Si2N• center near the Si$_4$O$_5$N$_2$/Si(001) interface, 3.7 Å into the amorphous Si4O5N2 from interface 2, total charge 0, reaction: N• + H2 → N-H + H by r2SCAN+rVV10 + transition-state theory with a kT/h prefactor (remark: one path at one site in one model; not checked against measurements) => decadic logarithm of the ZPVE-corrected rate constant of the reverse reaction in s⁻¹ at 125 °C 5.1, decadic logarithm of the ZPVE-corrected rate constant of the reverse reaction in s⁻¹ at 400 °C 8.5